First-principles data

Crystal	Space group	System	observed	Functional	Remark	Formation energy from the elements [eV atom⁻¹]
CdHgZn2S4	P3m1	-	-	PET-OMAD-S+D3(BJ) (machine-learned potential)	-	-0.63
MgCd5S4Te2	P3m1	-	-	DFT (LDA)	doubtful: it includes the strain energy of another functional's geometry	-0.65
SnNaAs	P6_3mc	-	-	r2SCAN+rVV10	-	-0.42
Ga5P4As	Imm2	-	-	r2SCAN+D3(BJ)	-	-0.50
Sc2C	Pnnm	-	-	hybrid DFT (HSE06)	doubtful: it includes the strain energy of another functional's geometry	-0.51
HgPb3STe3	R3m	-	-	DFT (LDA)	-	-0.33
AuMnSc2C	P4/mmm	-	-	DFT (r2SCAN)	not the ground state	-0.68
VMo3Cu4Al4	I4mm	-	-	r2SCAN+SOC	-	-0.19
RuAg4	R-3m	-	-	r2SCAN+rVV10	-	0.24
Cu4ScLuO8	I-4	-	-	vdW-DF2	doubtful: it includes the strain energy of another functional's geometry	-1.78
Sc4O	Pm-3m	-	-	hybrid DFT (HSE06)	doubtful: it includes the strain energy of another functional's geometry	-1.11
GaIrHfMg	F-43m	-	-	DFT (r2SCAN)	-	-0.61
MgK2C2O6	R-3m	-	-	hybrid DFT (HSE06)	-	-1.99
CdRbP	P-6m2	-	-	RPA@r2SCAN	-	-0.41
α-cristobalite GeO2	P41212	-	GeO2 (phase not stated): formation enthalpy = -580 kJ/mol (298 K)	hybrid DFT (HSE06)	-	-1.68
Ni2Nb2GeSi	P4mm	-	-	MACE-MPA-0 (machine-learned potential)	-	-0.61
AuTa	Pm-3m	superlattice with 1/1 periodicity	-	MACE-MPA-0 (machine-learned potential)	-	0.21
TaMoNiAl	F-43m	-	-	DFT (r2SCAN)	-	-0.18
NiBa	P6_3/mmc	-	-	DFT (r2SCAN)	-	0.07
GaNiPtHf	F-43m	-	-	SOGGA	-	-0.74
CaB2C2	Pnnm	-	-	DFT (LDA)	-	-0.22
Al2PdFe	P4/mmm	-	-	RPA@PBEsol	doubtful: it includes the strain energy of another functional's geometry	-0.62
La4Sc2O9	P3m1	-	-	hybrid DFT (HSE06)	doubtful: it includes the strain energy of another functional's geometry	-3.44
Cu2BeGeSe3S	Cm	-	-	hybrid DFT (HSE06)	-	-0.51
PTaO4	Amm2	-	-	r2SCAN+D3(BJ)-ATM	doubtful: it includes the strain energy of another functional's geometry	-2.38
GaZn2SrSi	I4mm	-	-	LAK	doubtful: it includes the strain energy of another functional's geometry	-0.35
ZnIr2Zr	P4/mmm	-	-	vdW-DF2	-	-0.76
Al5AsSb4	R3m	-	-	DFT (LDA)	-	-0.24
W3MoN2	Pmm2	-	-	hybrid DFT (HSE06)	-	-0.16
CuTiGe	P-62m	-	-	DFT (LDA)	doubtful: it includes the strain energy of another functional's geometry	-0.47
BiGaCdSe	R3m	-	-	DFT (r2SCAN)	-	-0.37
CuAg2VTe4	P-42m	-	-	DFT (LDA)	-	-0.14